DFT results

When a defect pair of a substitutional Cl impurity at the Se site and a substitutional Mo impurity at the W site in 2H-WSe₂ (2H structure with measured lattice constants, Cs-symmetric defect in charge state +1) is calculated with DFT-PBEsol, the mean distance from Cl to 2 W neighbours (for the defect's Cl) is 2.443 Å.